We ran r2SCAN+rVV10 on NaClF2 (R-3m) and found that its density is 2.45 g/cm³, its energy above competing phases is 19 meV/atom and its cohesive energy is 2.84 eV/atom. When monoclinic W<sub>3</sub>Ba<sub>2</sub>Rb<sub>2</sub>O<sub>12</sub> (C2) is calculated with r2SCAN, the net moment is 0.00 μB per atom. We ran HSE06 on hieratite (KSF) and found that its net moment is 0.00 μB per atom. We ran r2SCAN+rVV10 on Co2O2(OH)2·H2O (P1) and found that its net moment is 0.00 μB per atom. When GaSi4P (P3m1) is calculated with HSE06, the computed band gap is 1.33 eV. We ran r2SCAN on orthorhombic IrHf<sub>2</sub>Ge (Pmc2<sub>1</sub>) and found that its volume is 18.5 Å³ per atom. We ran PBE on tetragonal MnSO<sub>4</sub> (manganous sulfate) (I4<sub>1</sub>/amd) and found that its net moment is 0.00 μB per atom. When tetragonal Ni<sub>6</sub>MnV (P4/mmm) is calculated with r2SCAN+rVV10, the energy of formation is -0.18 eV per atom.